Simulation summary

Task: estimate the mBJ result for ScGaAl2N4 in Pmm2.
Answer: calculated maximum bandgap in the neighbourhood of the Fermi energy 2.811 eV and calculated energy gap between occupied and unoccupied states 2.811 eV

Task: estimate the SevenNet-l3i5+D3(BJ) (machine-learned potential) result for the (11-20) surface of In3Al2P2As3 in R3m (4.1 Å film).
Answer: surface formation energy 0.70 J m-2

Q: What does PBE+D3(BJ) give for an isolated sheet of ScAsSe2Te in R3m (3 layers) (remark: doubtful)?
A: The EA is 6.21 eV.

Q: What does PBEsol give for an isolated sheet of BiSb3Se2Te4?
A: The EA is 4.42 eV.

Task: estimate the PBEsol result for CoPdSi2 in P21.
Answer: atomic volume 12.2 Å^3/atom

Task: estimate the WC result for the (0001) surface of hcp Rh in P63/mmc (8.7 Å film).
Answer: density of states N(E) averaged over approximately EF ± 0.2 eV 1.956 states/eV per atom

Q: What does LAK give for O substituting for N (next to 3 Ge) in Ge3Si3N8 in P-6 (1 in 16) (remark: doubtful: it includes the strain energy of another functional's geometry)?
A: The substitutional energy is 0.09 eV.

Task: estimate the MACE-MPA-0 (machine-learned potential) result for the (110) surface of FeNiZnSn in P4mm (6.4 Å film).
Answer: surface formation energy 0.73 J m-2

Task: estimate the r²SCAN result for a neutral vacant Ru site in Ru3RhAl4 in Im-3m (32-atom cell, from the pure elements).
Answer: formation enthalpy 1.66 eV

Task: estimate the LDA result for an isolated sheet of HfTiS6 in Pm (1 layer) (remark: doubtful: it includes the strain energy of another functional's geometry).
Answer: formation enthalpy -1.32 eV/atom

Task: estimate the PET-OMAD-S (machine-learned potential) result for the (10-10) surface of nickeline (NiAs) (12.6 Å film).
Answer: surface formation energy 0.91 J m-2

Q: What does HSE06 give for a neutral vacant Ti site in ZrTiS4 in P-3m1 (24-atom cell) (remark: doubtful: the moment doesn't fit the electron count, so bands are partly filled on this k-mesh)?
A: The cell spin magnetic moment is 0.999 Bohr magnetons and the largest local magnetic moment (spin contribution) is 0.138 Bohr magnetons.

Q: What does HSE06 give for a Bi-on-Se substitution (6-fold site) in BaTiSe2H2 in Pmm2 (1 in 8) (remark: doubtful: the moment doesn't fit the electron count, so bands are partly filled on this k-mesh)?
A: The calculated energy gap between occupied and unoccupied states is 0.000 eV, the cell spin magnetic moment is 0.749 Bohr magnetons and the largest local magnetic moment (spin contribution) is 0.224 Bohr magnetons.

Task: estimate the PBEsol result for a Ga-on-Zn substitution (site 2 of 3) in MgZnO2 in Cm (1 in 9).
Answer: unit-cell edge length a 11.76 angstrom, b-axis lattice constant 3.274 angstrom, unit-cell edge length c 7.679 angstrom, average nearest-neighbor distance at the 4-coordinate dopant site 1.893 angstrom and volume change per atom 0.788 %

Q: What does PET-OMat-S (machine-learned potential) give for the (111) surface of L12 Ni3Fe (4.0 Å film)?
A: The surface formation energy is 2.05 J m-2.

Task: estimate the LDA result for CaAg in P4/mmm.
Answer: ρλ product along [001] 9.414 10⁻¹⁶ Ω m²